Computed values

When the reaction HfCp(NMe2)3 → C11H22HfN3* + H* (by C-H scission; HfCp(NMe2)3 = (cyclopentadienyl)tris(dimethylamido)hafnium) at a full inhibitor layer of acetic acid (bound by AcOH → C2H3O2* + ½ H2; 7.6 per nm²), less one molecule per cell, on bare Ru(0001) (1.57 nm² cell, gas at 10 Pa) is calculated with transition-state theory on rev-vdW-DF2//r2SCAN+rVV10 (remark: not checked against measurements; a product has no bond to the surface, and might desorb; with estimated vibrations), the lg(k_rev/s⁻¹), T = 250 °C is 8.4.
When a free-standing (110) slab, 0.8 nm thick, of intermetallic CoAl (space group Pm-3m) (4 monolayers, 300 K, transport along [1-10]) is calculated with RPBE on rescaled PBEsol geometries (remark: not checked against measurements), the width-normalised ballistic conductance for a chemical potential shift of -0.2 eV is 7.79 G₀/nm, the width-normalised ballistic conductance for a chemical potential shift of -0.1 eV is 7.54 G₀/nm, the width-normalised ballistic conductance for a chemical potential shift of +0.1 eV is 5.15 G₀/nm and the width-normalised ballistic conductance for a chemical potential shift of +0.2 eV is 6.77 G₀/nm.